{"compound": "MnBr2", "space_group": "P63mc", "system": "neutral Br vacancy (site 2 of 2), 24-atom cell", "method": "rev-vdW-DF2", "total spin magnetic moment of the cell [μ_B]": 39, "maximum spin magnetic moment on a single atom [μ_B]": 4.401}
{"compound": "Pt₇Cu₄(010) slab", "space_group": "#2", "system": "4.6 Å thick film", "method": "PET-OMAD-S (machine-learned potential)", "E_surf [J m-2]": 2.0}
{"compound": "NaLaNiWO6", "space_group": "P21/m", "system": "Ca substituting for Na, 1 in 4", "method": "PBEsol", "total spin magnetic moment of the cell [μ_B]": 7, "maximum spin magnetic moment on a single atom [μ_B]": 1.437}
{"compound": "InNiO₃", "space_group": "#161", "system": "substitutional cadmium on the nickel site (Cd_Ni), 1 out of 8", "method": "r2SCAN", "remark": "doubtful", "total spin magnetic moment of the cell [μ_B]": 6}